Calculated properties

1. Cs₂HgNiCl₆ [Fm-3m, No. 225]: r2SCAN+rVV10 volumetric mass density 4.68 g cm⁻³, cohesive energy of the solid 3.07 eV per atom
2. MnSbS₂Br [C2/m, No. 12]: r2SCAN+rVV10 volumetric mass density 4.67 g cm⁻³, energy above the lowest-energy combination of other phases -28 meV per atom, cohesive energy of the solid 3.56 eV per atom
3. MnV₄O₅ [Cm, No. 8]: r2SCAN+U volumetric mass density 5.14 g cm⁻³, energy above the lowest-energy combination of other phases 158 meV per atom, DOS at the Fermi level 0.08 per eV per atom
4. ThMn₂SnC [Cmcm, No. 63]: r2SCAN volumetric mass density 8.55 g cm⁻³, energy above the lowest-energy combination of other phases 14 meV per atom, cohesive energy of the solid 4.97 eV per atom, DOS at the Fermi level 0.14 per eV per atom
5. Tl₂TeBr₆ [I4/m, No. 87]: r2SCAN+rVV10 volumetric mass density 5.79 g cm⁻³, energy above the lowest-energy combination of other phases -37 meV per atom, cohesive energy of the solid 2.47 eV per atom
6. Hf(CN₂)₂ [P4₂/mnm, No. 136]: PBE volumetric mass density 3.52 g cm⁻³, energy above the lowest-energy combination of other phases 56 meV per atom, cohesive energy of the solid 6.66 eV per atom
7. HfSi3C4 [R3m]: PBE volumetric mass density 5.71 g cm⁻³, energy above the lowest-energy combination of other phases 276 meV per atom, cohesive energy of the solid 6.55 eV per atom
8. Cs2PtBi2 [Cmcm], no spin: r2SCAN+rVV10 volumetric mass density 7.35 g cm⁻³, cohesive energy of the solid 3.04 eV per atom
9. Y₅Ir₂ [C2/c, No. 15]: r2SCAN volumetric mass density 7.45 g cm⁻³, energy above the lowest-energy combination of other phases -21 meV per atom, cohesive energy of the solid 5.66 eV per atom, DOS at the Fermi level 0.92 per eV per atom
10. Ni₃TeO₆ [P-1, No. 2]: r2SCAN+U volumetric mass density 6.03 g cm⁻³
11. Sr₂H₃ [P6₃/mmc, No. 194]: r2SCAN volumetric mass density 3.47 g cm⁻³, energy above the lowest-energy combination of other phases 85 meV per atom, cohesive energy of the solid 2.63 eV per atom, DOS at the Fermi level 0.09 per eV per atom
12. VOF [P2₁3, No. 198]: r2SCAN+rVV10 volumetric mass density 4.87 g cm⁻³, energy above the lowest-energy combination of other phases 93 meV per atom, cohesive energy of the solid 5.80 eV per atom; vs experimental value: VOF (rutile, P42/mnm): density 4.41 g/cm³ (X-ray density, X-ray cell)
13. KSrFe₂O₆ [Fm-3m, No. 225]: r2SCAN volumetric mass density 5.05 g cm⁻³, cohesive energy of the solid 4.71 eV per atom, DOS at the Fermi level 0.28 per eV per atom
14. Gd4Mg5Ag7 [P-43m]: PBE volumetric mass density 6.99 g cm⁻³, energy above the lowest-energy combination of other phases 19 meV per atom, cohesive energy of the solid 2.76 eV per atom, DOS at the Fermi level 0.84 per eV per atom
15. GdAl₂C [R-3m, No. 166]: r2SCAN volumetric mass density 4.94 g cm⁻³, energy above the lowest-energy combination of other phases 541 meV per atom, cohesive energy of the solid 4.63 eV per atom, DOS at the Fermi level 0.24 per eV per atom
16. Cs₂ScInBr₆ [P-6m2, No. 187]: r2SCAN+rVV10 volumetric mass density 3.93 g cm⁻³, energy above the lowest-energy combination of other phases 68 meV per atom, cohesive energy of the solid 3.48 eV per atom